First-principles data

V2Tc3Mn (P-3m1)
functional: r²SCAN
maximum on-site magnetic moment: 3.20 μ_B
μ$_{0M}$: 0.36 T
absolute spin polarisation at the Fermi level: 56 %
E(lowest non-FM order) − E(FM): 7 meV per magnetic atom

TlCu(BF$_{4}$)F$_{2}$ (P2$_{1}$/m)
functional: r²SCAN
maximum on-site magnetic moment: 0.76 μ_B
μ$_{0M}$: 0.00 T
E(lowest non-FM order) − E(FM): -1 meV per magnetic atom

TaMoOs$_{4}$Ga$_{2}$ (P4/mmm)
functional: GGA-PBE
compression modulus: 270 GPa

TaSe$_{2}$ (tantalum diselenide) (C2/m)
functional: GGA-PBE
density: 7.31 g/cm3
energy above the convex hull of competing phases: 48 meV atom⁻¹
atomization energy per atom: 5.23 eV/atom
experiment: TaSe2 (2H, P63/mmc): density 8.66 g/cm³

Cs2CrCl4 (Cmce)
functional: r2SCAN+U
volume per atom: 32.4 Å3/atom

C$_{2}$S$_{2}$Cl$_{4}$ (P2$_{1}$/c)
functional: r2SCAN+D4
density: 2.16 g/cm3
energy above the convex hull of competing phases: 219 meV atom⁻¹

Bi$_{3}$IrS$_{6}$ (R3)
functional: HSE
theoretical smallest valence-to-conduction band separation at the same k-point: 1.50 eV

Cu$_{3}$Co$_{3}$O$_{8}$ (R$\bar{3}$m)
functional: r2SCAN+U
volume per atom: 9.9 Å3/atom